Simulation summary

* Ca3BiRu4O14 (R-3m): r²SCAN in-plane electron effective mass m*ab 1.9 m₀, me* along c 0.95 m₀
* MgCo₄(P₂O₇)₄ (P1, no. 1): r2SCAN+U effective electron mass at 3° to the c direction 28 m₀
* BaAsSe₃ (P2₁/c, no. 14): r2SCAN+rVV10 me* (4° from a*) 1.4 m₀, me*[010] 3.3 m₀, effective electron mass at 4° to the c direction 5.4 m₀
* Ta₃SeBr₆Cl (P3m1, no. 156): r2SCAN+rVV10 in-plane electron effective mass m*ab 6.6 m₀, me* along c 1.2 m₀
* C₃H₄N₄Na₂O₇ (C2/c, no. 15): r2SCAN+rVV10 effective electron mass at 15° to the a direction 16 m₀, me*[010] 17 m₀, effective electron mass at 15° to the ab-plane normal 44 m₀
* Ag₂Zn₃F₈ (C2/m, no. 12): r²SCAN electron effective mass along a direction 14° from [101] 0.48 m₀, electron effective mass along a direction 24° from [101̄] 0.51 m₀, me*[010] 0.53 m₀
* C₃₄H₂₈CaN₂O₈P₂ (C2, no. 5): r2SCAN+rVV10 me*[010] 2.0 m₀, me* along c 22 m₀
* C₁₂H₁₀Cl₂CuN₂O₅ (P1̄, no. 2): r2SCAN+rVV10 me*[010] 24 m₀